We ran r²SCAN on a pair of C11b MoSi<sub>2</sub>(110) leads with 11.3 × 10¹⁴ atoms cm⁻² of Cl between them (stacking from bottom to top, close-packed rows parallel) (remark: an idealized interface) and found that its mean net Bader charge on interlayer Cl is -0.66 e, its shortest Cl-Si contact is 2.15 Å and its shortest Cl-Mo contact is 2.40 Å.

We ran r²SCAN on the C54 TiSi<sub>2</sub>(001)/TiSi<sub>2</sub>(001) interface with 3.4 Cl atoms/nm² (bottom first and top last, parallel alignment of close-packed rows, a-axis shortest, c-axis longest) (remark: an idealized interface) and found that its mean net Bader charge on interlayer Cl is -0.78 e, its shortest Cl-Si contact is 2.71 Å and its shortest Cl-Ti contact is 2.48 Å.

We ran r²SCAN on the Si-terminated fluorite CoSi2(111) / 11.4 Cl atoms per nm² / Si-terminated fluorite CoSi2(111) junction (listed from the bottom up, close-packed rows parallel, the two leads twinned) (remark: an idealized interface) and found that its mean net Bader charge on interlayer Cl is -0.71 e, its shortest Cl-Si contact is 2.08 Å and its shortest Cl-Co contact is 2.38 Å.